Computed values

| formula | symmetry | functional | remark | result |
|---|---|---|---|---|
| orthorhombic VThB₄ | Cmmm | DFT-r2SCAN | - | cell volume per atom 11.0 Å³ per atom |
| tetragonal InRu₂La₅ | I4/mcm | DFT-r2SCAN | - | calculated E_g 0.00 eV |
| rhombohedral Al₂Ag₄MgCa | R3̄m | DFT-r2SCAN | - | electric field gradient (EFG) V_zz at calcium nuclei -0.70 ×10²¹ V/m²; quadrupole asymmetry parameter for calcium 0.00; magnitude of C_Q(Ca) 0.695 MHz; highest-frequency Ca NQR line 0.149 MHz; electric field gradient (EFG) V_zz at magnesium nuclei -0.01 ×10²¹ V/m²; electric field gradient (EFG) V_zz at aluminum nuclei 1.43 ×10²¹ V/m² |
| orthorhombic Nb₂ZrP | Cmcm | DFT-r2SCAN | - | reflectivity (450 nm) 51 %; reflectivity (550 nm) 52 %; reflectivity (633 nm) 54 %; reflectivity (650 nm) 55 % |
| rhombohedral Y₈SiTe₄Se₃ | R3̄m | r²SCAN+rVV10 | - | shear modulus 42.4 GPa; Young modulus 106 GPa; transverse contraction ratio 0.25; ρ 5.82 g/cc; bulk modulus (K) 72.3 GPa; universal anisotropy index A^U 1.3 |
| Hf2BSb | P63/mmc | DFT-r2SCAN | - | Re ε_r at 633 nm wavelength -3.2; imaginary part of the dielectric constant at a wavelength of 633 nm 20 |
| tetragonal Cu₃SiS₄ | I4̄2m | DFT-r2SCAN | - | N_3d(E_F) of Cu in states/(eV·Cu atom) 1.02; N_3p(E_F) of Si in states/(eV·Si atom) 0.053; N_3p(E_F) of S in states/(eV·S atom) 0.82 |
| tetragonal Zn₄Au₃Ca₂Ge | P4̄m2 | DFT-r2SCAN | - | perceptual lightness L* 88; redness (a*) -3; CIE 1976 b* coordinate 4; CIE 1976 a,b chroma 5 |
| monoclinic Y₂BC | C2/m | r²SCAN+rVV10 | - | formation energy per atom -0.54 eV/atom |
| rhombohedral Al₁₀Mg₇ | R3̄m | DFT-r2SCAN | - | unscreened Drude plasma energy 5.23 eV; smallest eigenvalue of the unscreened plasma frequency tensor 4.52 eV; lowest bulk plasmon energy 13.37 eV; plasmonic figure of merit −ε′/ε″ at 633 nm 1.2; solar energy absorption of an opaque layer 19 %; daylight transmittance of a 10 nm film 12 % |
| orthorhombic SnNa₁₅Ge₈P | Cmcm | DFT-r2SCAN | - | 4p-projected electron count per Ge site in the occupied bands 3.0; 3p-projected electron count per P site in the occupied bands 4.8; normalized first moment of the occupied P 3p projected density of states about the VBM -1.68 eV |
| hexagonal cesium magnesium chloride | P6₃/mmc | r²SCAN+rVV10 | - | conduction-band effective mass 0.38 m_e |
| FeRuO4 | I41md | r²SCAN+U | - | separation of the two highest valence bands in the VBM spin channel 0.31 eV |
| orthorhombic ScYBa₂Te₅ | Cmc2₁ | r²SCAN+rVV10 | - | splitting of the top two valence bands 0.13 eV |
| RbYHgBr6 | P-31c | r²SCAN+rVV10 | - | electric field gradient (EFG) V_zz at rubidium nuclei -0.60 ×10²¹ V/m²; quadrupole asymmetry parameter for rubidium 0.00; magnitude of C_Q(Rb) 1.93 MHz; highest-frequency Rb NQR line 0.964 MHz; electric field gradient (EFG) V_zz at yttrium nuclei -0.76 ×10²¹ V/m²; quadrupole asymmetry parameter for yttrium 0.00 |
| monoclinic Al₂PdLa₈ | C2/m | DFT-r2SCAN | - | stiffness matrix element C44 22.8 GPa; stiffness matrix element C55 9.7 GPa; stiffness matrix element C66 21.5 GPa; stiffness matrix element C15 -4.0 GPa; stiffness matrix element C25 3.1 GPa; stiffness matrix element C35 -6.4 GPa |
| tetragonal SnSr₂Ge₂ | P4/mbm | DFT-r2SCAN | - | position of the reflectivity dip 400 nm; minimum reflectance of the dip 39 % |
| tetragonal SnNb₂Ta | P4/mmm | DFT-r2SCAN | - | plasma energy ħω_p 3.90 eV; square root of the mean-square Fermi velocity 3.94 ×10⁵ m/s; ρ_0 × λ 13.7 ×10⁻¹⁶ Ω m²; smallest intraband plasma frequency 3.31 eV; plasma frequency along the direction where it is highest 4.16 eV; ρλ along the most favorable axis 12.4 ×10⁻¹⁶ Ω m² |
| hexagonal ZnZr₄C₂S | P6̄m2 | DFT-r2SCAN | - | σ_abs/V for a small spherical nanoparticle in water at λ = 400–700 nm 16 μm²/μm³; σ_abs/V for a small spherical nanoparticle in water at λ = 700–1350 nm 7.0 μm²/μm³ |
| monoclinic Ta₃HfN₆ | P2₁/m | DFT-r2SCAN | metallic, and in good metals electrons carry most of the heat | bulk-to-shear modulus ratio 2.00; longitudinal speed of sound 6.38 km/s; shear sound velocity 3.50 km/s; average sound velocity 3.90 km/s; θ_D 524 K; κ_L,min 1.5 W m⁻¹ K⁻¹ |
| monoclinic TiMn₇Ca₇SrO₂₂ | Cm | r²SCAN+U | - | average Sr Bader charge 1.58 e; average Ca Bader charge 1.60 e; average Mn Bader charge 1.86 e; average Ti Bader charge 2.26 e; average O Bader charge -1.28 e |
| tetragonal NiCoZrSi₂ | I4̄m2 | DFT-r2SCAN | - | maximum spin moment within an atomic sphere 0.98 μB |
| hexagonal AgYbSi | P6̄2m | DFT-r2SCAN | - | electric field gradient (EFG) V_zz at silver nuclei 1.72 ×10²¹ V/m²; quadrupole asymmetry parameter for silver 0.52 |
| triclinic C₃H₄N₈O₄ | P1̄ | r²SCAN+rVV10 | - | m_h* at 15° from [101] 19 m_e; hole effective mass at 17° from the b axis 38 m_e |